{"formula": "ordered LaP0.8Sb0.2", "sg": "C2/m, #12", "xc": "vdW-DF-cx", "remark": "doubtful: it includes the strain energy of another functional's geometry", "E_f [eV atom⁻¹]": -1.5}
{"formula": "Co2GaNb2Sb", "sg": "I-42d, #122", "xc": "HSE", "theoretical widest DOS gap near the Fermi level EF [eV]": 1.270, "theoretical gap between the highest occupied and lowest unoccupied levels [eV]": 1.270}